Simulation summary

Compound & Symmetry & Theory & Remark & Result & experimental value \\
\hline
GaN (gallium nitride) & P63cm, #185 & HSE06, on the structure from r2SCAN & - & electronic permittivity in HSE06 4.06 & GaN (P63mc): electronic permittivity 5.35 \\
Ba-Ag compound Ba2Ag & R-3m, #166 & r2SCAN+rVV10 & the magnetic order is undecided & net magnetic moment 0.1 μB per atom & - \\
Bi2CrRhO6 & R3 & r2SCAN+U & - & density 9.10 g/cm³; energy above competing phases 41 meV/atom & - \\
SOF2 & Pca21 & HSE06+D3 & - & net magnetic moment 0.0 μB per atom & - \\